Within r2SCAN on HSE06 geometries, interstitial F next to interstitial H in wurtzite GaN [P63mc] (charge +1, spin 1/2, about C1 symmetry, nucleus: N with 4 Ga at 1.93 to 1.96 Å, 2.56 Å from the atom with the most spin) (remark: a lower, rearranged state exists) is found to have a quadrupole coupling eQVzz/h of ¹⁴N of 0.56 MHz and a net spin on the atom (in its Voronoi cell) of 0.079 electrons.
Within transition-state theory on ωB97M-V//r2SCAN+rVV10, the reaction [C3H7O]* + MoO2Cl2 → Cl* + [C3H7O]MoO2Cl at a full inhibitor layer of isopropanol (bound by iPrOH + OH* → C3H7O* + H2O; 3.6 per nm²) on amorphous Al2O3 surface bearing 7.2 OH groups per nm² (1.11 nm² cell, gas at 10 Pa) (remark: not checked against measurements; from a constrained structure, not a true saddle; one patch of a glass that a learned potential made; the constraint may raise the top; the slab has a lower form; the true top may be higher; with estimated vibrations) is found to have a log10 of the rate constant of the reaction from the adsorbed state in s⁻¹ (400 °C) of 9.2.
Within r2SCAN + T-matrix and Boltzmann transport, an iron substitutional on germanium in zinc-blende GeSi (ordered model, neutral, 1e20 defects/cm³) (remark: this method missed its lab check; the real, disordered material conducts heat much less well) is found to have a reduction of the lattice thermal conductivity at 300 K of 34 % and an added thermal resistivity at 300 K of 4.0 m K/kW.
Within HSE06 (partly with r2SCAN force constants) + T-matrix and Boltzmann transport, an arsenic substitutional on phosphorus in zinc-blende GaP [F-43m] (neutral) (remark: the same calculation in r2SCAN missed its lab check) is found to have a threshold defect concentration (lowering the lattice thermal conductivity at 300 K by 10%) of 1.3e+19 cm⁻³ and a threshold defect concentration (lowering the lattice thermal conductivity at 300 K by 50%) of 2.2e+20 cm⁻³.
Fe on Si's site in alpha-quartz SiO2 [P3221] (charge -2, spin 2, about C2 symmetry, nucleus: O with 2 Si at 1.61 to 1.65 Å, 4.35 Å from the atom with the most spin, mean of 2 alike) was studied in DD-PBE0 on HSE06 geometries, where its isotropic ¹⁷O hyperfine coupling a equals -0.32 MHz, its axial ¹⁷O hyperfine coupling b (A∥ = a + 2b) equals -0.17 MHz, its quadrupole coupling eQVzz/h of ¹⁷O equals -4.98 MHz and its net spin on the atom (in its Voronoi cell) equals 0.002 electrons.
An In atom (neighbours O at 2.10, 2.10, 2.15 and 2.19 Å; H at 1.87 Å; nearest metal Zn at 2.92 Å; 1.87 Å from the defect) at interstitial H (charge -1; as H on metal; nearest metals In at 1.9 Å, In at 2.0 Å, In at 2.2 Å, In at 3.2 Å and Zn at 3.3 Å) in amorphous In-Zn oxide (In:Zn = 5:1) was studied in r2SCAN ΔSCF (remark: not checked against measurements; a learned potential made the glass; usually not the lowest form at this charge; without the cell's charged background, about 0.2 eV higher per unit of positive charge), where its core-level In 3d binding-energy shift (relative to its element's mean in the defect-free film) equals 0.20 eV.
cubic NiAs2 (r2SCAN structure) was studied in r2SCAN+SOC, where its ballistic conductance per area (across the (001) plane) equals 0.205 ×10¹⁵ S/m², its ballistic conductance per area (across the (110) plane) equals 0.203 ×10¹⁵ S/m² and its ballistic conductance per area (across the (111) plane) equals 0.203 ×10¹⁵ S/m².
RuO4 on 1 ML fcc-site H preadsorbed on Ru(0001) (coverage 0.99 per nm², intact) was studied in rev-vdW-DF2 (remark: at best metastable, as a reacted form is lower in r2SCAN+rVV10), where its shortest bond from adsorbate O to surface Ru equals 2.23 Å.
Within r2SCAN+rVV10, a boron interstitial defect in orthorhombic GeAsSe [Pnna] is found to have a distance from the B atom to its nearest neighbour, Se (charge +3) of 2.08 Å and a distance from the B atom to its nearest neighbour, Ge (charge -1) of 2.08 Å.
Within a collision-limit estimate on r2SCAN-D4//PBE0-D3(BJ), the gas-phase reaction Ti(NMe2)3(NC4H8) → Ti(NMe2)3 + NC4H8 (NC4H8: pyrrolidino) (remark: not checked against measurements) is found to have a log10 of an upper bound on the high-pressure rate constant in s⁻¹ (200 °C) of -15.7, a log10 of an upper bound on the high-pressure rate constant in s⁻¹ (300 °C) of -9.5 and a log10 of an upper bound on the high-pressure rate constant in s⁻¹ (400 °C) of -5.2.
Within RPBE//rev-vdW-DF2, Co(cyclo[CCHCHCHCH])Cp adsorbed on Co(0001) (remark: the same calculation in rev-vdW-DF2 missed its lab check) is found to have a formation energy (against Co(s), CH4(g) and H2(g)) of 13.36 eV.
the gas-phase dissociative ionization e⁻ + CoF3 → CoF2⁺ + F + 2 e⁻ was studied in CCSD(T)//ωB97X-D3(BJ) (remark: not checked against measurements), where its thermochemical threshold energy at 0 K equals 14.28 eV.
Within HSE06, an O dangling bond (backed by one Ge) near the interface of GeO2 on Ge(001) (5.0 Å into the amorphous GeO2 from interface 2, total charge 0, reaction: O-H + H′2 → O-H′ + HH′) (remark: one path at one site in one model; not checked against measurements) is found to have a forward barrier of 2.86 eV, a reverse barrier of 2.86 eV and a reaction energy (final less initial state) of 0.00 eV.
An O atom (bonded to 2 Ga and 1 Zn; 2.77 Å from the defect) at interstitial H (charge -1; as H on metal; nearest metals Ga at 1.6 Å, In at 1.9 Å, Ga at 2.7 Å, Zn at 3.1 Å and Ga at 3.2 Å) in a-In–Ga–Zn–O with cation ratio In:Ga:Zn = 2:2:1 was studied in LAK on r2SCAN geometries (remark: such values missed their lab check; a learned potential made the glass; usually not the lowest form at this charge), where its quadrupole coupling C_Q of ¹⁷O equals 5.04 MHz.
Within harmonic transition-state theory on r2SCAN+rVV10//rev-vdW-DF2, CH2NC* → CHNC* + H* on Rh(111) (remark: the same calculation in rev-vdW-DF2 missed its lab check on barriers; the slab's lower magnetic state isn't used) is found to have a log10 of the forward rate constant in s⁻¹ (200 °C) of 7.9, a log10 of the forward rate constant in s⁻¹ (300 °C) of 8.6, a log10 of the forward rate constant in s⁻¹ (400 °C) of 9.1 and a log10 of the backward rate constant in s⁻¹ (300 °C, per site at unit coverages) of 7.8.
SiCl2F2 adspecies on the Si termination of NbSi2(10-12) was studied in detailed balance with unit sticking on r2SCAN+rVV10//rev-vdW-DF2 (remark: the same calculation in rev-vdW-DF2 missed its lab check on binding energies), where its log10 of the desorption rate constant in s⁻¹ (200 °C) equals 13.0, its log10 of the desorption rate constant in s⁻¹ (300 °C) equals 13.4 and its log10 of the desorption rate constant in s⁻¹ (400 °C) equals 13.7.
Within r2SCAN+rVV10, one Xe atom in amorphous Si46N32C26H28 (SiCN:H, [H] = 21 at.%) (at one cell's bottleneck, centred 2.21 Å from the nearest atom of the undisturbed glass, closest contact Xe to H 2.54 Å, at the transition state) (remark: the glass is a bond-switching model; bonds of the glass change; the gas only turns or shifts at the saddle) is found to have a harmonic wavenumber of the guest with the glass held still (highest mode) of 130 cm-1 and a harmonic wavenumber of the guest with the glass held still (2nd highest mode) of 110 cm-1.
Within r²SCAN, a Ga atom (neighbours O at 1.82, 1.89, 1.90 and 1.92 Å; nearest metal Zn at 3.03 Å; 4.65 Å from the defect) at an O vacancy (charge +1; the missing O was bonded to 2 Ga and 1 Zn; nearest metals Ga at 1.6 Å, Zn at 2.6 Å, Ga at 2.7 Å, Ga at 2.9 Å and Ga at 3.1 Å) in a-In–Ga–Zn–O with cation ratio In:Ga:Zn = 1:2:1 (remark: not checked against measurements; a learned potential made the glass; this method's Ga and In couplings were 30 to 70% too small in two measured radicals; the isotropic part lacks core polarization; this form is never the stable one in HSE06) is found to have an isotropic ⁶⁹Ga hyperfine coupling of 105 MHz, a principal ⁶⁹Ga hyperfine value (smallest in size) of 101 MHz, a principal ⁶⁹Ga hyperfine value (middle in size) of 102 MHz and a principal ⁶⁹Ga hyperfine value (largest in size) of 112 MHz.
initially bare Ag(111), after adsorbing 3.5 Cl per nm² (0.86 nm² cell) was studied in r2SCAN+rVV10, where its mean Bader charge (added Cl bonded to 3 Ag, in an fcc hollow) equals -0.53 e and its mean Cl-Ag bond length (added Cl bonded to 3 Ag, in an fcc hollow) equals 2.610 Å.
Within r2SCAN-D4//ωB97X-D3(BJ), the gas-phase ligand exchange Al(N(CH3)2)3 + AlH3 → AlH(N(CH3)2)2 + AlH2(N(CH3)2) (remark: not checked against measurements) is found to have a reaction enthalpy at 298 K of -25.5 kJ/mol.
The reaction [C11H19O2]* + HfCp(NMe2)3 → NMe2* + [C11H19O2]Hf(C5H5)(NMe2)2 (HfCp(NMe2)3 = (cyclopentadienyl)tris(dimethylamido)hafnium) at a full inhibitor layer of 2,2,6,6-tetramethyl-3,5-heptanedione (enol) (bound by Hthd + NH2* → C11H19O2* + NH3; 1.7 per nm²), less one molecule per cell, on a-Si3N4 slab terminated by NH2 (4.3 nm⁻²) and NH (4.3 nm⁻²) (1.16 nm² cell) was studied in r2SCAN+rVV10 (remark: not checked against measurements; from a constrained structure, not a true saddle; its edge-sharing tetrahedra may be unusually reactive; one patch of a glass that a learned potential made; the reference layer relaxed to a lower form; the slab has a lower form), where its transition-state energy (relative to the separated reactants) equals 4.45 eV and its activation barrier (from the adsorbed state) equals 5.38 eV.
InGaZnO4 (R3m) containing 3.1×10²¹ cm⁻³ of B_In defects (25% of In sites) (crystal with Ga and Zn in separate layers, periodic array of neutral dopants, at the undoped r2SCAN lattice, site symmetry m, no spin-orbit coupling) was studied in TASK on r2SCAN geometries (remark: not checked against measurements; the host is distorted throughout the cell), where its shift of the valence band edge on doping (aligned at the host's cores) equals 0.018 eV, its spectral weight kept by the valence band edge equals 86 %, its share of the valence band edge on B equals 0.0 %, its shift of the conduction band edge on doping (aligned at the host's cores) equals 0.218 eV, its spectral weight kept by the conduction band edge equals 89 % and its share of the conduction band edge on B equals 0.9 %.
Within ωB97M-V//ωB97X-D3(BJ), the reaction CF2CFCF2(g) → CF2CFCF(g) + F(g) (parent molecule: pentafluoroallyl radical) (remark: not checked against measurements) is found to have a bond dissociation energy at 0 K of 4.33 eV.
Within r2SCAN-D4//ωB97X-D3(BJ), gaseous dmae (name: 2-dimethylaminoethoxyl radical) (remark: this method's mean absolute error is over its lab check's limit) is found to have an adiabatic electron affinity of 1.50 eV.